Simulation summary

| formula | space group | functional | calculated band gap [eV] |
|---|---|---|---|
| Cu4ZnHgSi2Se8 | C2, No. 5 | HSEsol | 1.30 |